First-principles data

With ωB97M-V//ωB97X-D3(BJ), we obtain for the homogeneous gas reaction Nb(CH3)3Cl2 + H → Nb(CH2)(CH3)2Cl2 + H2 (abstraction by H) an Eckart tunneling correction factor for the highest transition state at 100 °C of 3.5, an Eckart tunneling correction factor for the highest transition state at 200 °C of 2.1, an Eckart tunneling correction factor for the highest transition state at 300 °C of 1.7 and an Eckart tunneling correction factor for the highest transition state at 400 °C of 1.5.

With ωB97M-V/SMD//B3LYP-D4, we obtain for aqueous Si–Si hydrolysis of the silicon model cluster SiH(SiH3)2–SiH3 (microsolvated by 6 additional waters, in pure water, associative channel) (remark: this method missed its lab check; the change with temperature is unreliable) a free energy of activation ΔG_act (80 °C, max. rise from reactants or any prior minimum) of 150.4 kJ/mol, a decadic logarithm of the Eyring–Polanyi rate per bond in s⁻¹ at 80 °C in neat water of -9.4, a free energy of activation ΔG_act (160 °C, max. rise from reactants or any prior minimum) of 165.4 kJ/mol and a decadic logarithm of the Eyring–Polanyi rate per bond in s⁻¹ at 160 °C in neat water of -7.0.